First-principles data

According to HSE06 at r²SCAN's lattice, the (N_O–N_O) defect complex in cubic Sc2O3 in Ia-3, no. 206 (defect charge +1, C2 point symmetry) has a bond length N-N (at the defect) of 1.362 Å.
According to RPBE at r²SCAN's lattice, N on O's site next to N on O's site in cubic Y2O3 in Ia-3 (charge +4, C1 symmetry) has a bond length N-N (at the defect) of 1.139 Å.